Within DFT (PBEsol), HfGeSi4N8 [R3m] (remark: doubtful: it includes the strain energy of another functional's geometry) is found to have an energy of mixing from GeSi2N4 and HfSi2N4 in the R3m structure of 40.81 meV/atom.